Compound & System & Functional & Remark & Result \\
\hline
the reaction H2O* + I* → HI* + OH* on Ir(111) & - & optB88-vdW//rev-vdW-DF2 & not checked against measurements & reaction energy with each species adsorbed separately 1.94 eV \\
non-crystalline Al$_{2}$O$_{3}$ with 7.2 surface OH groups per square nanometer & reaction O-H* + MoCl5 → O-MoCl4* + HCl at a full inhibitor layer of CF3C2H4SH (bound by CF3C2H4SH + OH* → C3H4SF3* + H2O; 2.7 per nm²), less one molecule per cell,, 1.11 nm² surface unit cell, gas-phase pressure of 10 Pa & transition-state theory on rev-vdW-DF2//r2SCAN+rVV10 & not checked against measurements; an unconfirmed saddle; one patch of a glass that a learned potential made; the slab has a lower form; with estimated vibrations & log10 of net reaction events per site per second at 250 °C, disregarding competing reactions -1.6; log10 of net reaction events per site per second at 400 °C, disregarding competing reactions -1.2; log10 of net reaction events per site per second at 550 °C, disregarding competing reactions -1.4 \\
amorphous gallium-zinc oxide (1:2 Ga:Zn) & O atom (neighbours Ga at 1.80 Å (which has 3 O), Zn at 1.87 Å (4 O), Zn at 1.91 Å (4 O); 2.91 Å from the defect) at an O vacancy (charge +1; the missing O was bonded to 2 Ga and 1 Zn; nearest metals Ga at 1.7 Å, Zn at 1.9 Å, Zn at 2.5 Å, Ga at 3.2 Å and Zn at 3.6 Å) & LAK on r2SCAN geometries & a learned potential made the glass; this form is never the stable one in HSE06 & N$_{s}$↑ − N$_{s}$↓ in the atom's PAW sphere 0.005 electrons; n$_{p}$↑ − n$_{p}$↓ within the atomic PAW sphere 0.056 electrons \\
layered hexagonal (held flat) AlN with Li on 16.7% of the cation sites and V on 16.7% of the cation sites & stress-free, one quasi-random Al32Li8V8N48 cell & r2SCAN+rVV10 & an electronic state is unsure & effective coordination number (ECN) of N 4.5; mean bond length of nitrogen atoms 1.938 Å \\
non-crystalline Si$_{2}$N$_{2}$O & reaction Si-N + H2O → Si-OH + H-N of one molecule with one Si-N bond, one typical site, r(Si–N) = 1.75 Å, CN of attacked Si = 1 O + 3 N, CN of leaving N = 3 Si, θ(Si–N–Si) = 87°, 134° from the reacting bond & PBE0-D3(BJ) on r2SCAN+rVV10 geometries & a learned potential made the glass; the attacked bond doesn't fully break & calculated HOMO–LUMO gap of the transition-state cell at Γ 5.83 eV; calculated product-state energy gap of the cell at the Gamma point 5.85 eV \\
non-crystalline SiO$_{2}$ with 4.1 surface OH groups per square nanometer & reaction O-H* + Zr(NMe2)4 → O-Zr(NMe2)3* + HNMe2 (Zr(NMe2)4 = tetrakis(dimethylamido)zirconium) at a full inhibitor layer of acetic acid (bound by AcOH + OH* → C2H3O2* + H2O; 3.4 per nm²), less one molecule per cell,, 1.45 nm² surface unit cell, gas-phase pressure of 10 Pa & transition-state theory on HSE06-D3(BJ)//r2SCAN+rVV10 & not checked against measurements; one patch of a glass that a learned potential made; the slab has a lower form; with estimated vibrations & k$_{B}$ T² d ln k$_{des}$/dT for the gaseous product at 250 °C 0.61 eV; log10(k$_{des}$/s⁻¹) of the gaseous product at 250 °C 11.5 \\
C substituting for Si at the Σ3 (111)[1-10] symmetric tilt grain boundary in fluorite NiSi2 & substituting on the most open Si site, one solute atom per 0.88 nm² & r2SCAN & not checked against measurements & bulk-to-segregation-site energy difference for the solute, substitutional in bulk NiSi$_{2}$ as reference (negative = exothermic segregation) -0.05 eV \\
β-Si$_{3}$N$_{4}$(0001) terminated with 6.0 OH nm⁻² and 6.0 NH nm⁻² & ordered monolayer of the silanetriol C8H20O3Si (O-H* + R-Si(OH)3 → O-Si(OH)2R* + H2O, R = octyl) & r2SCAN+rVV10 on rev-vdW-DF2 geometries & not checked against measurements; the silanes aren't cross-linked; a small difference, which magnifies errors & differential reaction energy per molecule from 2.00 to 4.00 molecules/nm² (negative = favorable) -0.8 eV \\